With r2SCAN meta-GGA, we obtain for KBaCeBiO6 in F-43m a formation enthalpy of -2.41 eV/atom.
With r2SCAN meta-GGA, we obtain for Cs2MgGe4 (cesium magnesium germanide) in #156 a formation enthalpy of -0.12 eV/atom.